First-principles data

Formula  Symmetry  Case  Theory  Energy relative to the Cmc21 order with 44% unlike pairs [meV/atom]
Ga2AlP3  Cmc21  Cmc21 order with 33% unlike pairs  PBEsol  -0.602